Crystal & Symmetry & System & Functional & Remark & Result & experiment \\
\hline
Ba$_3$Zr$_2$O$_7$ & I4/mmm & neutral missing O atom (site 2 of 3), 24 atoms per supercell, pure elements as reference & PBE & doubtful: it includes the strain energy of another functional's geometry & ΔE$_f$ 6.29 eV & - \\
rock-salt CdS & Fm-3m & neutral Cd vacancy, 32-atom cell & PBEsol & - & average outward relaxation of the first-neighbor shell around the defect 0.127 angstrom; largest atomic shift in the host crystal 0.127 angstrom & - \\
Re$_3$S$_4$Cl & P-1 & 2D sheet, 1-layer & PBE & - & ionization potential 6.71 eV & - \\
TiSnSe$_4$O$_{12}$ & P-1 & - & SevenNet-0 (machine-learned potential) & - & average volume per atom 15.6 Å³ per atom & - \\
Hf$_3$ZrO$_4$S$_2$Te$_2$ & P1 & - & r2SCAN & doubtful: it includes the strain energy of another functional's geometry & excess enthalpy over a mechanical mixture of P21 Zr$_2$O$_2$STe and P21 Hf$_2$O$_2$STe 0.080 meV/atom & - \\
CdZn₃SeSTe₂ & Cm & Br_S, 1 in 4 & PBEsol & doubtful: it includes the strain energy of another functional's geometry & energy of substitution 0.92 eV & - \\
Ta6C5Si & - & (100) film, about 10 Å thick ({110} on the underlying cubic axes), with Mo for the outermost Ta & PBE & - & avg. NN distance r$_{NN}$ 2.142 angstrom; thickness t measured between outermost atomic centres 7.943 angstrom; substituent–host nearest-neighbor distance in the film 2.026 angstrom & - \\
Na$_2$HCl & - & (11-20) slab, ~7 Å thick ({110} of the parent cubic lattice), outermost Cl replaced by I & PBE & - & computed bandgap 3.32 eV & - \\
Ti$_2$Ru$_2$IrRhAl$_2$ & I4mm & - & r2SCAN+rVV10 & doubtful: it includes the strain energy of another functional's geometry & excess enthalpy over a mechanical mixture of P4mm TiRuRhAl and P4mm TiRuIrAl -5.107 meV/atom & - \\
platinum diselenide & - & Bi at the Pt position in a sheet, doped with 25% bismuth & PBE & - & average DOS within approximately ±0.4 eV of the Fermi level 0.211 states/eV per atom & - \\
niobium diarsenide & C2/m & (100) slab, 16.4 Å slab & PET-OMat-S+D3(BJ) (machine-learned potential) & - & surface energy per unit area 1.74 J m⁻² & - \\
In$_2$GaAl$_5$N$_8$ & P3m1 & neutral missing Al atom (site 5 of 5), periodic cell with 48 atoms & PBE & doubtful: the moment doesn't fit the electron count, so bands are partly filled on this k-mesh & computed largest spacing between adjacent energy levels near the Fermi level 0.627 eV; computed gap between the highest occupied and lowest unoccupied levels 0.000 eV & - \\
zinc-blende cadmium telluride & F-43m & - & r2SCAN+D3(BJ) & - & Poisson's ratio (Hill) 0.352; longitudinal wave velocity of the polycrystalline aggregate 3.255 km/s; transverse acoustic velocity v$_T$ in polycrystalline form 1.557 km/s; θ$_D$ from the mean sound velocity 159.9 K & Poisson's ratio 0.41 (zincblende), longitudinal speed of sound 3.08 km/s, transverse speed of sound 1.7 km/s (zincblende, 300 K), Debye temperature 160 K (zincblende, calorimetric, low-temperature limit) \\
ordered Ta$_{0.5}$Nb$_{0.5}$ & Cmmm & - & r2SCAN & - & average volume per atom 18.1 Å³ per atom & - \\
Mg₄SeSTe₂ & Pm & - & PBEsol & - & compression modulus 43 GPa & - \\
Hf2Ti5N7 & P-1 & neutral N vacancy (site 4 of 4), 28-atom cell & PBEsol & - & average DOS within approximately ±0.4 eV of the Fermi level 0.408 states/eV per atom & - \\